With LAK on r²SCAN geometries, we obtain for an O atom (bonded to 2 In and 1 Ga; 2.48 Å from the defect) at interstitial H (charge -1; as H on metal; nearest metals In at 1.7 Å, Ga at 1.9 Å, Ga at 2.9 Å, In at 3.4 Å and In at 3.5 Å) in InGaZnO4 (amorphous) (remark: such values missed their lab check; a learned potential made the glass; usually not the lowest form at this charge) a quadrupole coupling C_Q of ¹⁷O of 5.13 MHz. With rev-vdW-DF2//r²SCAN+rVV10, we obtain for the reaction Mo(CO)6 → Mo(CO)5* + CO* at a full inhibitor layer of hexafluoroacetylacetone (enol) (bound by Hhfac → C5HO2F6* + ½ H2; 2.0 per nm²) on bare W(110) slab (1.48 nm² supercell) (remark: not checked against measurements; the inhibitors move aside, over an unknown barrier; the top may be a constrained point on the way into the layer) a transition-state energy (relative to the separated reactants) of 0.37 eV and a shift of the transition-state energy by the inhibitor (inhibited less uninhibited surface, each at its best site) of 5.21 eV. With B2GP-PLYP-D3(BJ)//ωB97X-D3(BJ), we obtain for the gas-phase dissociative ionization e⁻ + SiF2(NMe2) → SiF(NMe2)⁺ + F + 2 e⁻ (remark: not checked against measurements) a thermochemical threshold energy at 0 K of 13.25 eV. With rev-vdW-DF2//r²SCAN+rVV10, we obtain for SiH4 on an amorphous HfO2 film surface with [OH] = 6.7 nm⁻² (molecular adsorption, coverage 0.84 nm⁻²) (remark: not checked against measurements; one small patch, and a learned potential made the glass) an adsorption energy (negative if bound) of -0.33 eV. Calculations on CH3N(CH2)CH3 on Ir(111) with r²SCAN+rVV10//rev-vdW-DF2 (remark: the same calculation in rev-vdW-DF2 missed its lab check) yield a formation energy (against CH4(g), NH3(g) and H2(g)) of 1.49 eV. With optB88-vdW//r²SCAN+rVV10, we obtain for the reaction MoO2Cl2 → MoO2Cl* + Cl* at a full inhibitor layer of hexafluoroacetylacetone (enol) (bound by Hhfac → C5HO2F6* + ½ H2; 2.8 per nm²) on clean TiN(100) (1.78 nm² supercell) (remark: not checked against measurements; an unconfirmed saddle; its electronic state is in doubt) an activation barrier (from the adsorbed state) of 0.89 eV. Calculations on the reaction WF3Cl3(g) + e⁻ → WF2Cl3⁺(g) + F⁻(g) + e⁻ with PBE0-D3(BJ)//ωB97X-D3(BJ) (remark: not checked against measurements) yield a thermochemical threshold energy at 0 K of 9.42 eV. Calculations on Mn in place of Al at the 180° domain wall on (10-10) in wurtzite AlN (the zigzag inversion boundary IDB*, charge -1, one defect per 93 Å² of wall, wall moving held flat) with HSE06 on r²SCAN+rVV10 geometries (remark: not checked against measurements) yield a barrier for the same area of wall without the defect of 3.071 eV. With LAK + Boltzmann transport with a constant relaxation time, we obtain for Mg2Ir5AlB2 (P4/mbm) (r2SCAN-optimized geometry) (remark: the same calculation in r2SCAN missed its lab check on Hall coefficients for a constant mean free path; a component's sign depends on the scattering that is assumed; so anisotropic that a polycrystal's value can lie far from the mean) an ordinary weak-field Hall coefficient at 295 K (negative if electron-like) (field along a) of 2.21 ×10⁻¹⁰ m³/C, an ordinary weak-field Hall coefficient at 295 K (negative if electron-like) (field along c) of 0.979 ×10⁻¹⁰ m³/C and an ordinary weak-field Hall coefficient at 295 K (negative if electron-like) (averaged over directions) of 1.80 ×10⁻¹⁰ m³/C. Calculations on a near-interfacial (V_O + 2 H) defect in the a-Al2O3/bixbyite In2O3(001) heterostructure (5.2 Å deep in a-Al2O3, measured from interface 1) with HISS (remark: one site in one model; shallow levels aren't counted; the passivant doesn't stay bonded at the defect; includes a wider rearrangement of the stack) yield a stable charge with the Fermi level at the VBM of bixbyite In2O3 of 4 e and a stable charge with the Fermi level at the CBM of bixbyite In2O3 of 2 e. Calculations on an isolated pair of neutral O and Sn atoms (lowest electronic state found, relative to the separate atoms) with scalar-relativistic r²SCAN (remark: not checked against measurements) yield an interaction energy (0.2 Å apart) of 7493.3 eV, an interaction energy (0.25 Å apart) of 4627.0 eV, an interaction energy (0.3 Å apart) of 3032.0 eV, an interaction energy (0.35 Å apart) of 2099.6 eV, an interaction energy (0.4 Å apart) of 1514.3 eV and an interaction energy (0.45 Å apart) of 1110.3 eV. With HSE, we obtain for H interstitial in amorphous In-Zn-O (In:Zn = 5:1) (E_F at the CBM, referenced to ½H2) (remark: a learned potential made the glass; not checked against measurements) a standard deviation over samples of the formation energy at the most stable site (charge +1) of 0.06 eV and a standard deviation over samples of the formation energy at the most stable site (charge -1, counting only the hydride at -1) of 0.13 eV. Calculations on single Cl adatom on a freestanding 1T-HfSe2 monolayer with dielectric-dependent range-separated hybrid r²SCAN (remark: such values missed their lab check) yield a transition level above valence band (+1/-1) of 0.62 eV, a transition level below conduction band (+1/-1) of 1.43 eV and a transition level relative to the vacuum level (+1/-1) of -5.87 eV. With ωB97X-D3(BJ), we obtain for gaseous BH2(CO)⁺ (singlet, cation of: carbonyldihydridoboron) a B-H distance (center to ligand) of 1.181 Å, a B-C distance of 1.640 Å, a C-B-H angle of 114 degrees and a H-B-H angle of 133 degrees. With r²SCAN, we obtain for interstitial O (O(i)) in vanadium (Im-3m) (most favorable position, O 6-fold coordinated by V) (remark: run without spin, though r2SCAN would give the crystal moments) a vibrational energy ħω of O in the fixed host (lowest of three modes) of 54 meV, a vibrational energy ħω of O in the fixed host (middle of three modes) of 54 meV and a vibrational energy ħω of O in the fixed host (highest of three modes) of 84 meV. Calculations on the aqueous cleavage of the Si-N bond of Si(OSi(OH)3)(OH)2-NHSiH3 (a cluster model of nitride with silica on it) by acid hydrolysis with H3O⁺ (with 3 extra explicit water molecules and 1 M etchant, via an associative route) with r²SCAN-D4/SMD//B3LYP-D4 (remark: this method missed its lab check; in ωB97M-V/SMD it lies below a neighboring minimum, so is no barrier from that side) yield a Gibbs energy of the second transition state relative to the separated reactants (H transfer, 25 °C) of 17.7 kJ/mol. With optB88-vdW//rev-vdW-DF2, we obtain for Si(CH3)2* → SiCH3* + CH3* on Al-terminated θ-CuAl2(001) (remark: not checked against measurements) a reaction energy (each species adsorbed separately) of 0.01 eV. With scalar-relativistic Hartree-Fock, we obtain for the isolated neutral Kr–Tc diatomic system (lowest state identified, atoms colliding head-on, vs. initial relative kinetic energy) (remark: not checked against measurements) a distance of closest approach (at 1000 eV) of 0.645 Å and a distance of closest approach (at 3000 eV) of 0.4627 Å. With r²SCAN, we obtain for a Ga atom (bonded to 4 O; 3.49 Å from the defect) at an O vacancy holding two H (charge 0; as two H on metals; the missing O was bonded to 4 In; nearest metals In at 1.9 Å, In at 2.4 Å, In at 2.6 Å, In at 3.5 Å and In at 3.6 Å) in amorphous In-Ga-Zn oxide (In:Ga:Zn = 2:1:1) (remark: not checked against measurements; a learned potential made the glass; includes a lasting rearrangement of the glass; with the core hole its sign may differ) an initial-state Ga 1s binding-energy shift (relative to its element's mean in the defect-free film) of 0.03 eV and an initial-state Ga 1s binding-energy shift (relative to the same atom without the defect) of 0.07 eV. With HSE, we obtain for an O vacancy (V(O)) in ordered Hf0.5Zr0.5O2 (Pc) (O position, neighbour shell 2 Hf + 2 Zr averaging 2.19 Å, spin moment 1 μB at q = -1, 0 μB at q = -2) (remark: such values missed their lab check) a relaxation energy (charge -1, from the geometry of charge -2) of 0.77 eV, a Huang Rhys factor (charge -1, from the geometry of charge -2) of 19, an effective phonon energy (charge -1, along the -1/-2 configuration coordinate) of 31 meV, a relaxation energy (charge -2, from the geometry of charge -1) of 0.68 eV, a Huang Rhys factor (charge -2, from the geometry of charge -1) of 16 and an effective phonon energy (charge -2, along the -1/-2 configuration coordinate) of 31 meV. Calculations on near-interface H interstitial in the m-HfO2(001)/a-SiO2 stack (d = 0.5 Å from interface 1 into a-SiO2, bonding: 1 O (q = +1), 2 Hf (q = -1)) with r²SCAN (remark: one site in one model; a metastable level in HSE06; the H stays a proton, with its electrons on the stack's own atoms; its depth differs with its charge; the same calculation in HSE06 missed its lab check) yield a transition level above valence band of monoclinic HfO2 (0/-1) of 1.76 eV. Calculations on the reaction [C4H9S]* + HfCp(NMe2)3 → NMe2* + [C4H9S]Hf(C5H5)(NMe2)2 (HfCp(NMe2)3 = (cyclopentadienyl)tris(dimethylamido)hafnium) at a full inhibitor layer of butanethiol (bound by BuSH → C4H9S* + ½ H2; 5.7 per nm²), less one molecule per cell, on bare Ru(0001) slab (supercell area 1.57 nm², p_gas = 10 Pa) with transition-state theory on rev-vdW-DF2//r²SCAN+rVV10 (remark: not checked against measurements; from a constrained structure, not a true saddle; with estimated vibrations) yield a log10 of the rate constant of the reaction from the adsorbed state in s⁻¹ (250 °C) of -41.5. With scalar-relativistic Hartree-Fock, we obtain for the isolated neutral Ne–Hf diatomic system (lowest state found, referenced to the free atoms) (remark: not checked against measurements) an interaction energy (0.25 Å apart) of 6885.3 eV, an interaction energy (0.3 Å apart) of 4441.1 eV, an interaction energy (0.35 Å apart) of 2940.6 eV, an interaction energy (0.4 Å apart) of 2022.0 eV, an interaction energy (0.45 Å apart) of 1438.3 eV and an interaction energy (0.5 Å apart) of 1047.0 eV. With r²SCAN, we obtain for H interstitial in amorphous In-Zn-O (In:Zn = 2:1) (168-atom supercell, sample 3) (remark: a learned potential made the glass; not checked against measurements; the RPA puts such levels lower in energy) a transition level below conduction band (+1/-1, between each charge's most stable site, counting only the hydride at -1) of -1.46 eV and a transition level below conduction band (+1/-1, between each charge's most stable site) of -0.98 eV. Calculations on the reaction Si-O + H2O → Si-OH + H-O of one molecule with one Si-O bond in a-SiOₓ (x = 1.5, Si44O66 model) (typical-bond average, N = 3) with rev-vdW-DF2 on r²SCAN+rVV10 geometries (remark: the same calculation in r2SCAN+rVV10 missed its lab check on reaction energies; the glass is a bond-switching model; at some sites the attacked bond doesn't fully break) yield a reaction energy (from the free gas and the empty glass, negative if favourable) of 0.54 eV. Calculations on the association complex formed by TaF5 and SiH(CH3)3 in the gas phase before they exchange ligands to yield TaHF4 and SiF(CH3)3 (spin singlet) with ωB97M-V//ωB97X-D3(BJ) (remark: not checked against measurements) yield an enthalpy at 298 K relative to the separated reactants of -45.1 kJ/mol. Calculations on Si substituting for Ir at the metastable form of the coincidence interface of IrAl(110) with O-terminated α-quartz SiO2(0001) (one solute atom per 1.27 nm², with SiO2 strained 1.4% and -0.6% to fit a 10:6 surface-cell match at 0° rotation) with r²SCAN (remark: this method missed its lab check; an idealized interface, with no sites tried inside the SiO2; the partner has distorted; the clean interface may be only metastable; the host has moments that may be an artifact; the fracture surfaces are metastable; the conductor would break within itself first; the bare oxygen-rich face may have a lower form) yield a Rice-Wang change in the work of separation per solute atom (negative if embrittling) (solute on the IrAl fracture surface) of 0.41 eV and a change in the work of separation per area (solute on the IrAl fracture surface) of 0.05 J/m². With r²SCAN+rVV10, we obtain for HfO2, tetragonal, S.G. P42/nmc, cation sites 6.25% Al and 6.25% Nb (zero stress, one Hf28Al2Nb2O64 special quasirandom structure (SQS)) (remark: the tetragonal cell is distorted, and is tetragonal only on average) an effective coordination number of O of 3.0 and a mean bond length of O of 2.085 Å. Calculations on HfCl4 adsorbed on a full inhibitor layer of aniline (bound by aniline → C6H6N* + ½ H2; 2.0 per nm²), less one molecule per cell, on bare Co(0001) slab (1.47 nm² supercell) with transition-state theory on rev-vdW-DF2//r²SCAN+rVV10 (remark: not checked against measurements; with estimated vibrations) yield a Arrhenius activation energy of molecular desorption (250 °C) of 2.18 eV, a log10 of the rate constant of molecular desorption in s⁻¹ (150 °C) of -8.5, a log10 of the rate constant of molecular desorption in s⁻¹ (250 °C) of -3.5 and a log10 of the rate constant of molecular desorption in s⁻¹ (350 °C) of -0.1. Calculations on the reaction Al(NMe2)* + 2 F* → Al vacancy + AlF2(NMe2)(g) at a top Al atom (originally bonded to 3 F and 3 O) on fluorinated α-Al2O3(0001), with 10.2 F per nm² (in a rebuilt form of the surface, 1.37 nm² cell) with RPBE//r²SCAN+rVV10 (remark: not checked against measurements; the starting site has a lower form; the surface has many rebuilt forms, and lower ones may exist) yield a desorption energy of the etch product of 3.26 eV. With transition-state theory on ωB97M-V//r²SCAN+rVV10, we obtain for the reaction OH* + BuSH → SBu* + H2O (BuSH = butanethiol) on Si0.5Ge0.5(100), with OH on each dimer's Si and H on its Ge, on alternate sides of the row (supercell area 1.22 nm², p_gas = 10 Pa) (remark: not checked against measurements; one random arrangement of the alloy; with estimated vibrations) a Arrhenius activation energy of desorption of the gaseous product (250 °C) of 0.45 eV and a log10 of the rate constant of desorption of the gaseous product in s⁻¹ (250 °C) of 12.2. Calculations on an isolated pair of neutral Mg and Sn atoms (lowest electronic state found, spin-unrestricted) with scalar-relativistic Hartree-Fock (remark: unlike r2SCAN's) yield a net number of unpaired spins (0.8 Å apart) of 2.